[r2SCAN meta-GGA] Pd8SbAs2 (space group C2/m): total DOS at the Fermi energy calculated with SOC = 0.33 per eV per atom
[r2SCAN meta-GGA] HfCrMn (space group Imma): real relative permittivity (n² − k²) at 633 nm = 2.3, imaginary dielectric function ε2(633 nm) = 23
[r2SCAN+U] TlIn2NpI6 (space group R3): average volume per atom = 48.1 A^3/atom
[r2SCAN meta-GGA] Ba2Ag5Al5 (space group Amm2): heat of formation = -0.31 eV per atom
[r2SCAN+rVV10] Cs2KInBi2 (space group Ibam): effective mass of electrons along the crystallographic c axis = 0.11 m₀, electron effective mass me* along the a direction = 0.12 m₀, electron effective mass along the b axis = 0.16 m₀
[r2SCAN meta-GGA] Sc3Zn2Al4 (space group C2/m): ⟨q_Bader⟩(Sc) = 1.40 e, ⟨q_Bader⟩(Zn) = -1.58 e, ⟨q_Bader⟩(Al) = -0.25 e
[r2SCAN meta-GGA] Nb4Ru5In (space group P4/mmm): perceptual lightness L* = 80, colour parameter a* = -1, CIELAB b* (+ yellow, − blue) = -2, CIELAB chroma C* = 2
[r2SCAN meta-GGA] Al5C3N (space group P63mc): CBM effective mass = 0.37 m₀